First-principles data

## SrGa3Si (space group I4mm), on the lattice of SrAl3Si
DFT (PBEsol) results
ρab (phonon-limited, 300 K): 17.37 μΩ cm
c-axis electron-phonon resistivity at 300 K: 63.48 μΩ cm
e-ph coupling constant: 0.517
electronic mean free path at T = 300 K: 7.927 nm